{"compound": "ordered GeS0.5Te0.5", "space_group": "Pmc2_1", "method": "HSE06", "calculated direct gap E_g,dir [eV]": 1.181}
{"compound": "Ta3SBr7", "space_group": "Cm", "system": "uniaxial [010] strain of +1.5%", "method": "OFR2", "calculated direct gap E_g,dir [eV]": 0.872}
{"compound": "Cs2AlInC4O12", "space_group": "P-1", "system": "cell parameters taken from Cs2AlGaC4O12", "method": "r2SCAN", "calculated direct gap E_g,dir [eV]": 4.698}
{"compound": "C6H4F4Br2N2", "space_group": "P-1", "system": "on the lattice of C6H4F4I2N2", "method": "r²SCAN+rVV10", "calculated direct gap E_g,dir [eV]": 3.619}
{"compound": "aluminum gallium niobium oxide AlGaNb2O8", "space_group": "Cm", "system": "uniaxial [001] strain of -0.5%", "method": "HSE06", "calculated direct gap E_g,dir [eV]": 5.366}
{"compound": "Hf2GeSiO8", "space_group": "I-4", "method": "r2SCAN", "calculated direct gap E_g,dir [eV]": 5.360}
{"compound": "Na4Li4HfSnO8", "space_group": "P-1", "method": "LAK", "calculated direct gap E_g,dir [eV]": 3.256}
{"compound": "Na2ZrSeO6", "space_group": "R-3", "method": "HSEsol", "calculated direct gap E_g,dir [eV]": 3.493}